| compound | space group | method | remark | result |
|---|---|---|---|---|
| Cd$_3$SnS$_2$Se$_2$ | P3m1 | LDA (VWN) | doubtful | directionally averaged hole effective mass (harmonic mean) 0.358 m_0 |
| spinel cadmium gallium oxide | Fd$\bar{3}$m | DFT (r2SCAN) | - | directionally averaged hole effective mass (harmonic mean) 1.487 m_0 |
| MgGeZn$_2$O$_4$ | P$\bar{4}$2m | DFT (PBEsol) | - | directionally averaged hole effective mass (harmonic mean) 1.749 m_0 |
| ordered ZnSe$_{0.5}$Te$_{0.5}$ | R3m | DFT (r2SCAN) | - | directionally averaged hole effective mass (harmonic mean) 0.244 m_0; G$_H$ 27.11 GPa; Young's modulus E in the Hill approximation 70.05 GPa; elastic stiffness coefficient c$_{11}$ 97.88 GPa; elastic stiffness coefficient c$_{12}$ 37.18 GPa |